Simulation summary

With LDA, we obtain for GdAlO3 (perovskite) (single-domain Pnma phase at 0 K, lattice fixed at its stress-free parameters, a ≤ b ≤ c in pseudocubic notation) a lowest principal static permittivity of 16.0, a middle principal static permittivity of 16.7 and a highest principal static permittivity of 17.3.
Calculations on one Ni atom on free-standing monolayer 1T-TiS2 with two S vacancies, one in each face and as close as they can be (where it lands, in a periodic sheet of 46 atoms) with r²SCAN+rVV10 yield a work function (on the atom's side) of 5.39 eV.